Computed values

Crystal	Space group	Case	Theory	Volume per atom [A^3/atom]
Sn<sub>2</sub>GeC	P-4m2	+1% biaxial strain in the (001) plane	DFT-PBEsol	21.8